Computed values

DFT (PBEsol) run on SrNbNO₂ (I4cm, tetragonal) finished: formation energy per atom = -2.4 eV per atom
vdW-DF3-opt1 run on YSbS₃ (P2₁/m, monoclinic) (remark: doubtful: it includes the strain energy of another functional's geometry) finished: formation energy per atom = -1.3 eV per atom
DFT (PBEsol) run on strontium nitride hydride (R3̄m, rhombohedral) finished: formation energy per atom = -0.7 eV per atom
HSE06 hybrid DFT run on Sc5RhAg4 (P4/mmm) (remark: doubtful: it includes the strain energy of another functional's geometry) finished: formation energy per atom = -0.5 eV per atom
PET-OMAD-S (machine-learned potential) run on LaRuIrP2 (P4/nmm) finished: formation energy per atom = -1.1 eV per atom
SevenNet-l3i5 (machine-learned potential) run on Y2Pt4InGa (P-3m1) finished: formation energy per atom = -1.0 eV per atom
SevenNet-0 (machine-learned potential) run on Ba₂Sc₂O₂Te₃ (C2/m, monoclinic) finished: formation energy per atom = -2.2 eV per atom
DFT-LDA run on BaSrSnTiO6 (F-43m) finished: formation energy per atom = -3.0 eV per atom
OFR2 run on HfNb₂Ir₉ (P3̄m1, trigonal) finished: formation energy per atom = -0.7 eV per atom
SCAN+rVV10 run on ZrIr₆Al₅ (Cmmm, orthorhombic) (remark: doubtful: it includes the strain energy of another functional's geometry) finished: formation energy per atom = -1.1 eV per atom
r2SCAN meta-GGA run on Ni2In3Au5Ag2 (Imm2) finished: formation energy per atom = -0.1 eV per atom
DFT (PBEsol) run on Ta₅Ti₃C₈ (R3m, rhombohedral) finished: formation energy per atom = -0.8 eV per atom